crystal & case & theory & remark & minimum segregation energy over all sites, relative to a substitutional site in bulk CuAl$_2$ (negative if bound) [eV] \\
\hline
Mn substituting for Cu at the (211) twin boundary in θ-CuAl2 & one solute atom per 0.74 nm² & r²SCAN & not checked against measurements & -0.23 \\